Co18Pt6Cu3Si (cobalt platinum copper silicide) in P-3m1 by r²SCAN (remark: the magnetic order is undecided) => maximum on-site magnetic moment 2.06 Bohr magnetons, magnetisation μ0M 1.25 T, magnitude of the spin polarization at the Fermi level 45 %, energy of the lowest non-ferromagnetic order relative to the ferromagnetic state 1 meV per magnetic atom
Ta2TcB2 in Pmmn, (001) surface by RPBE (remark: on (001), with the saddle 0.10 eV below the gas) => activation barrier Ea for dissociating gaseous N2 on the surface, calculated with the RPBE functional 0.00 eV
Na6Hf6Ta15N28 (sodium hafnium tantalum nitride) in P-3 by r²SCAN => G 109 GPa, tensile modulus 272 GPa
niobium(II) sulfide in P-6m2 by r²SCAN => crystallographic density Dx 6.64 g/cm^3, energy relative to the most stable decomposition products 83 meV/atom, atomization energy per atom 5.76 eV per atom, DOS at the Fermi level 0.63 per eV per atom
Cu3S8 (copper sulfide) in R-3 by r2SCAN+rVV10 => G 30 GPa, tensile modulus 78 GPa
Sr2IrSbO6 in P2_1/c by r²SCAN => net magnetization 0.00 μB/atom
In5Se (indium selenide) in C2/m by r²SCAN => average volume per atom 27.6 A^3/atom
Th16Au17In15 intermetallic in I-43m by r²SCAN => net magnetization 0.00 μB/atom